amorphous SiO2 with 4.1 OH per nm², band of the bend of OH bonded to Hf and Si (one mode per cell) at the reacting site before the step O-H* + O-Hf(OH)3* → (O)2Hf(OH)2* + H2O (earlier: HfCl4 binds at O-H and loses Cl as HCl, then H2O replaces the grafted group's Cl with OH, releasing HCl (three times)), 1.5 nm² cell; r2SCAN+rVV10 (remark: not checked against measurements; one small patch, and a learned potential made the glass); integrated IR absorption intensity per cell, polarised along the surface normal 100 km/mol